Calculated properties

crystal	system	theory	Cd-F distance [Å]
gaseous CdF⁺	singlet, cation of: cadmium monofluoride	ωB97X-D3(BJ)	1.907